## monoclinic HfO2 [P21/c], S on O's site next to S on O's site, charge -1, spin 1/2, on the O site with 3 Hf at a mean 2.08 Å and the O site with 3 Hf at a mean 2.08 Å, about C1 symmetry, nucleus: S with 4 Hf at 2.40 to 3.09 Å and 1 O at 2.72 Å, part of the defect, 2.41 Å from the atom with the most spin
DD-PBE0 on HSE06 geometries results
quadrupole coupling eQVzz/h of ³³S: -6.52 MHz
net spin on the atom (in its Voronoi cell): 0.013 electrons

## alpha-quartz SiO<sub>2</sub> [P3<sub>2</sub>21, no. 154], interstitial F atom complexed with S replacing O, charge 0, spin 1/2, about C1 symmetry, nucleus: S with 1 Si at 2.09 Å, part of the defect and with the most spin
r2SCAN on HSE06 geometries results
quadrupole coupling eQVzz/h of ³³S: -38.1 MHz
net spin on the atom (in its Voronoi cell): 0.811 electrons